compound & symmetry & functional & calculated least direct gap by G0W0 with spin-orbit coupling [eV] & calculated excess of the least direct gap over the band gap by G0W0 with spin-orbit coupling [eV] \\
\hline
SrZr(PO4)2 & P-1 & G₀W₀@r2SCAN (with r2SCAN's spin-orbit coupling added) & 7.54 & 0.08 \\
monoclinic C$_{6}$N$_{4}$ (tetracyanoethylene) & #14 & G₀W₀@r2SCAN & 4.87 & 0.06 \\
tetragonal CdSe$_{5}$Zn$_{4}$ & #119 & G₀W₀@r2SCAN (with r2SCAN's spin-orbit coupling added) & 2.32 & 0.00 \\
Sr2Nb2O7 & P21 & G₀W₀@r2SCAN (with r2SCAN's spin-orbit coupling added) & 4.75 & 0.00 \\
La2Ti2O7 & Cmc21 & G₀W₀@r2SCAN (with r2SCAN's spin-orbit coupling added) & 4.94 & 0.16 \\
orthorhombic La$_{2}$Zr$_{2}$O$_{7}$ (lanthanum zirconate) & #36 & G₀W₀@r2SCAN (with r2SCAN's spin-orbit coupling added) & 6.09 & 0.00 \\
orthorhombic Cd$_{2}$HgS$_{2}$Se & #36 & G₀W₀@r2SCAN (with r2SCAN's spin-orbit coupling added) & 1.47 & 0.00 \\
B-type yttrium oxide & - & G₀W₀@r2SCAN (with r2SCAN's spin-orbit coupling added) & 6.46 & 0.22 \\
MgInAlTe4 & I-4 & G₀W₀@r2SCAN (with r2SCAN's spin-orbit coupling added) & 2.51 & 0.15 \\
monoclinic BaF$_{5}$Y & #15 & G₀W₀@r2SCAN (with r2SCAN's spin-orbit coupling added) & 11.58 & 0.00 \\
BaLaAuS3 & Cmcm & G₀W₀@r2SCAN (with r2SCAN's spin-orbit coupling added) & 2.81 & 0.03 \\
niobium trisulfide-I & - & G₀W₀@r2SCAN (with r2SCAN's spin-orbit coupling added) & 1.37 & 0.26 \\
ferroelectric LiNbO3 & R3c & G₀W₀@r2SCAN (with r2SCAN's spin-orbit coupling added) & 5.52 & 0.06 \\
orthorhombic AsGaSe$_{3}$ & #36 & G₀W₀@r2SCAN (with r2SCAN's spin-orbit coupling added) & 1.47 & 0.70 \\
AlSiS & R-3m & G₀W₀@r2SCAN & 2.53 & 0.72 \\
monoclinic BBaNaS$_{3}$ & #14 & G₀W₀@r2SCAN (with r2SCAN's spin-orbit coupling added) & 4.54 & 0.18 \\
orthorhombic AsInTe$_{3}$ & #36 & G₀W₀@r2SCAN (with r2SCAN's spin-orbit coupling added) & 0.75 & 0.30 \\
BeSnP2 & I-42d & G₀W₀@r2SCAN (with r2SCAN's spin-orbit coupling added) & 1.88 & 0.09 \\
monoclinic As$_{2}$SSe$_{2}$ & #12 & G₀W₀@r2SCAN (with r2SCAN's spin-orbit coupling added) & 0.99 & 0.00 \\
monoclinic AgGaMgTe$_{3}$ & #9 & G₀W₀@r2SCAN (with r2SCAN's spin-orbit coupling added) & 1.69 & 0.00 \\
monoclinic C$_{4}$F$_{12}$S$_{2}$ & #14 & G₀W₀@r2SCAN & 8.13 & 0.01 \\
trigonal Mg$_{3}$Nb$_{6}$O$_{11}$ & #164 & G₀W₀@r2SCAN (with r2SCAN's spin-orbit coupling added) & 1.66 & 0.47 \\
orthorhombic CaSnSr & #62 & G₀W₀@r2SCAN (with r2SCAN's spin-orbit coupling added) & 0.78 & 0.00 \\
tetragonal Ba$_{2}$Ca$_{2}$OSb$_{2}$ & #139 & G₀W₀@r2SCAN (with r2SCAN's spin-orbit coupling added) & 1.16 & 0.00 \\